DFT results

formula  method  result
VV (q = 0) in zinc-blende SiC with Ge and Sn on the side and back sites, respectively, and strain components (−1%, +2%, −2%)  VASP (PBE)  zero-field splitting D 1488 MHz; contact coupling a of ¹³C at C1 99.0 MHz; dipolar coupling b of ¹³C at C1 18.4 MHz
SV⁰ in 3C-SiC with back Ge at (−1, −1, +1)% strain  VASP (PBE)  zero-field splitting D 1678 MHz; rhombic splitting E 99.9 MHz